Computed values

lead dioxide in Pnma, no. 62, +0.75% (010) biaxial strain by GGA-PBEsol (remark: doubtful: the average over energy may be far from the value at the Fermi level itself, and can even change the other way) => DOS within ~0.4 eV of EF 0.589 states/eV per atom
In3Au2P5 in P4/mmm, no. 123 by HSE => DOS within ~0.2 eV of EF 0.325 states/eV per atom
C4H5N3O2 in P1, at 4 GPa by r2SCAN+D3(BJ) (remark: doubtful) => electron effective mass 2.41 m_e
LiAgCrO4 in I-4, +3.6% uniaxial strain along [001], other dimensions held by r²SCAN => onset energy of strong light absorption (abs. coeff. 10/μm) 2.019 eV, R at 589 nm 28.16 %, refractive index at a wavelength of 589 nm 3.086, extinction coefficient κ (λ = 589 nm) 0.699, refractive index at a wavelength of 193 nm 1.776, extinction coefficient κ (λ = 193 nm) 0.870